[HSE06] BiLiO₆Sc₂ in #146, R3-type order, 12% pairs of dissimilar atoms: volume = 12.4 Å³/atom